Calculated properties

Calculations on bismuth at the aluminum position in AlInP2 in P-4m2 with DFT (r2SCAN) yield a unpaired electrons (charge +2) of 0.0, a unpaired electrons (charge +1) of 1, a unpaired electrons (charge 0) of 0.0 and a local moment on the Bi atom (charge +1, in its PAW sphere) of -0.01 μB. Calculations on interstitial palladium in zirconium silicate in I41/amd with DFT (r2SCAN) (remark: the spin is unsure; a lower state may be missing) yield a unpaired electrons (charge +4) of 0.0, a unpaired electrons (charge +3) of 1, a unpaired electrons (charge +1) of 1, a unpaired electrons (charge 0) of 0.0, a unpaired electrons (charge -2) of 0.0 and a unpaired electrons (charge -3) of 1. Calculations on tin at the selenium position in MgSe2Zn in P-4m2 (alloy with ordered site occupancies) with r²SCAN+rVV10 (remark: a lower state may be missing; the spin is unsure) yield a unpaired electrons (charge +4) of 0.0. Calculations on bismuth at the silicon position in sinoite (disilicon dinitride oxide) with DFT (r2SCAN) yield a unpaired electrons (charge -3) of 0.0. Calculations on interstitial gold in zinc-blende ZnTe with r²SCAN+rVV10 (remark: a lower state may be missing) yield a unpaired electrons (charge +1) of 0.0, a unpaired electrons (charge 0) of 1 and a unpaired electrons (charge -1) of 0.0. With DFT (r2SCAN), we obtain for interstitial gold in zinc-blende ZnSe in F-43m (remark: a lower state may be missing) a unpaired electrons (charge +1) of 0.0 and a unpaired electrons (charge 0) of 1. Calculations on Re on Hf's site in HfSiO4 in I41/amd with DFT (r2SCAN) (remark: the spin is unsure) yield a unpaired electrons (charge -3) of 0.0, a local moment on the Re atom (charge +2, in its PAW sphere) of 0.78 μB, a local moment on the Re atom (charge +1, in its PAW sphere) of 1.64 μB, a local moment on the Re atom (charge 0, in its PAW sphere) of 2.53 μB, a local moment on the Re atom (charge -1, in its PAW sphere) of 3.41 μB and a local moment on the Re atom (charge -2, in its PAW sphere) of 0.95 μB. With r²SCAN+rVV10, we obtain for Ga on Cd's site in zinc-blende CdTe in F-43m a unpaired electrons (charge +1) of 0.0 and a unpaired electrons (charge 0) of 1. With DFT (r2SCAN), we obtain for tantalum at the beryllium position in α-beryllium oxide (remark: the spin is unsure) a unpaired electrons (charge -2) of 1. Calculations on Ba on Nb's site in B-Nb2O5 in C2/c with DFT (r2SCAN) yield a unpaired electrons (charge +3) of 0.0, a unpaired electrons (charge +1) of 0.0, a unpaired electrons (charge 0) of 1, a unpaired electrons (charge -1) of 0.0, a unpaired electrons (charge -3) of 0.0 and a local moment on the Ba atom (charge 0, in its PAW sphere) of 0.00 μB. Calculations on Mn on Ga's site in Ga7AlAs8 in F-43m (an ordered alloy, on the 4a site with 4 As neighbours at a mean 2.46 Å) with DFT (r2SCAN) yield a unpaired electrons (charge 0) of 4, a unpaired electrons (charge -1) of 5, a local moment on the Mn atom (charge 0, in its PAW sphere) of 4.03 μB and a local moment on the Mn atom (charge -1, in its PAW sphere) of 4.21 μB.